r2SCAN meta-GGA predicts that Pu2Si3 (space group Cmcm) has a modulus of elasticity in shear of 60 GPa and a Young's modulus of 146 GPa.
r²SCAN+rVV10 predicts that BiSbTe (space group P3m1) has a modulus of elasticity in shear of 22 GPa and a Young's modulus of 56 GPa.
r2SCAN meta-GGA predicts that ScRuAl (space group I4mm) has a modulus of elasticity in shear of 79 GPa and a Young's modulus of 199 GPa.
r2SCAN meta-GGA gives BaSrLuBiO6 (space group Pc) a modulus of elasticity in shear of 71 GPa and a Young's modulus of 180 GPa.